DFT results

Within DFT-r2SCAN, Ga1 Ni6 Pr12 [Im-3, #204] is found to have a shear modulus of elasticity of 16 GPa and an elastic modulus of 44 GPa. Fe3 Ir5 [Cmmm, #65] was studied in DFT-r2SCAN, where its shear modulus of elasticity equals 140 GPa and its elastic modulus equals 360 GPa. Within DFT-r2SCAN, Mo2Ni [I4/mmm] is found to have a volume per atom of 13.9 Å^3/atom. wurtzite gallium arsenide(11-20) surface [P63mc, #186] was studied in r2SCAN+rVV10, where its specific surface energy equals 0.76 J m-2. Measurements on GaAs (F-43m) find a surface energy of 0.76 J/m² (single crystal, (110) face, double cantilever beam). Within DFT-r2SCAN, Y4ZrN5 [C2/m] is found to have an area-weighted mean surface energy from the Wulff construction of 1.22 J m-2, a dominant facet family's share of the equilibrium crystal shape (ECS) area of 67 %, a Wulff shape flatness of 1.004, an elongation of the equilibrium crystal habit of 1.01, an ECS sphericity of 0.81 and a formation energy of a 5 nm nanoparticle of -1.815 eV/atom. I8 Ni8 O48 Pb7 Ti1 [P1, #1] was studied in DFT-HSE06, where its heat of formation equals -0.76 eV/atom. Within r2SCAN with the RPA's correction, Fe13 Si3 [Pm-3m, #221] is found to have a mean energy of a vacancy set including the random-phase approximation correction of 1.32 eV. Within DFT-HSE06, La3 O12 Sb5 [I-43m, #217] is found to have a heat of formation of -2.23 eV/atom. Cr3Si-type triniobium aluminide was studied in DFT-r2SCAN, where its surface energy for the energetically favored orientation and termination equals 2.10 J m-2. Within DFT-r2SCAN, La3 Pt5(21-31) surface [P-62m, #189] is found to have a specific surface energy of 1.15 J m-2. Cd8 Pt1 Te12 Zn3 [P1, #1] was studied in r2SCANh, where its heat of formation equals -0.53 eV/atom. Within RPA, on RPBE's structures, Al1 Co1 Ge1(100) surface [P21/m, #11] (sites: 1) is found to have a H adsorption energy (RPA) of -0.15 eV, a ΔE_ads of CO at the RPA level of -0.58 eV and an E_ads(H) − E_ads(CO) (RPA) of 0.43 eV. magnesium silicide(100) surface [Pnma, #62] was studied in DFT-r2SCAN, where its electron work function equals 3.11 eV. Gd3ScTa12O36 [Cm] was studied in DFT-r2SCAN, where its bulk modulus B equals 139 GPa. Within DFT-r2SCAN, C1 Ca1 Cs1 F1 O3 [P-62m, #189] is found to have a heat of formation of -2.62 eV/atom. CuCd2GaS4 [I-4] was studied in DD-r2SCANH with spin-orbit coupling, where its calculated Eg equals 2.01 eV. silica(11-20) surface [P6222, #180] was studied in DFT-r2SCAN, where its specific surface energy equals 0.97 J m-2. When SiO2 (quartz, P3121) is measured, the surface energy is 0.76 J/m² (single crystal, (11-20) face, 298 K, double cantilever cleavage). Ge2 La1 Mn1 [Cmcm, #63] was studied in DFT-r2SCAN, where its density equals 6.62 g/cc, its energy relative to competing phases equals 15 meV per atom, its energy of cohesion equals 4.41 eV/atom and its electronic DOS g(EF) equals 0.37 per eV per atom. Within r2SCAN+rVV10, Mo1 N3 Na3 [Cc, #9] is found to have a bulk modulus B of 59 GPa. tetragonal silver gallium sulfide(110) surface was studied in r2SCAN+rVV10, where its E_vac − E_VBM (semilocal DFT) equals 6.06 eV and its electron affinity (semilocal DFT) equals 4.42 eV. cadmium metagermanate ilmenite [R-3, #148] was studied in DFT-r2SCAN, where its energy separation to the next conduction band at the CBM equals 4.30 eV, its closest approach in energy of the top valence band to the next lower band around the VBM equals 0.00 eV, its mh* along the lightest direction equals 2.33 m_e, its hole effective mass in the heaviest direction equals 3.56 m_e, its splitting between the spin-up and spin-down valence band maxima equals 0.00 eV and its energy separation between the highest and second-highest valence bands at the VBM k-point equals 0.36 eV. SbBr3 [Pnma] was studied in HSE06+D3, where its calculated Eg equals 3.80 eV. I1 O5 Sm1(11-2) surface [C2/c, #15] was studied in r2SCAN+rVV10 (remark: 4f levels left out), where its electron affinity (semilocal DFT) equals 5.18 eV and its E_vac − E_VBM (semilocal DFT) equals 7.23 eV. Within DFT-HSE06, Al1 As1 Ga2 Te3 [Cm, #8] is found to have a calculated Eg of 0.75 eV.